First-principles data

a-Al2O3 with an OH site density of 7.2 sites/nm², reaction O-H* + Ru(EtCp)(NC4H4) → O-Ru(NC4H4)* + EtCpH (Ru(EtCp)(NC4H4) = (ethylcyclopentadienyl)(pyrrolyl)ruthenium), surface cell area 1.11 nm² by r2SCAN+rVV10 (remark: one patch of a glass that a learned potential made; the slab has a lower form) -> newly formed Ru-O bond length in the product 1.98 angstrom
disordered RuO2 layer on Ru(0001), with 3.8 OH per nm² (a model of ruthenium's native oxide), reaction OH* + BuPO3H2 → O2P(OH)Bu* + H2O (BuPO3H2 = butylphosphonic acid), 1.57 nm² cell by r2SCAN+rVV10 (remark: one patch of a glass that a learned potential made; the path is probably at a poor site) -> newly formed Ru-O bond length in the product 2.01 angstrom
amorphous SiO2 slab bearing 4.1 surface Si-CH3 groups per nm², reaction RuO4 → RuO4 (which only trades O with the surface, and is left with no bond to it), surface cell area 1.45 nm² by r2SCAN+rVV10 (remark: a product has no bond to the surface, and might desorb; may include the release of crowding strain; one patch of a glass that a learned potential made; other bonds change too; the slab may have a lower form) -> newly formed Ru-O bond length in the product 1.68 angstrom, newly formed O-Si bond length in the product 1.62 angstrom
amorphous HfO2 with 6.7 OH per nm², reaction Ru(C6H6)(chd) → Ru(C6H6)* + chd (Ru(C6H6)(chd) = (benzene)(1,3-cyclohexadiene)ruthenium), 1.19 nm² cell by r2SCAN+rVV10 (remark: one patch of a glass that a learned potential made) -> newly formed Ru-O bond length in the product 2.38 angstrom
amorphous Ta2O5 with 4.7 OH per nm², reaction O-H* + RuCpEt(CO)2 → O-RuEt(CO)2* + CpH (RuCpEt(CO)2 = dicarbonyl(cyclopentadienyl)(ethyl)ruthenium), 1.27 nm² cell by r2SCAN+rVV10 (remark: one patch of a glass that a learned potential made; the slab has a lower form) -> newly formed Ru-O bond length in the product 1.96 angstrom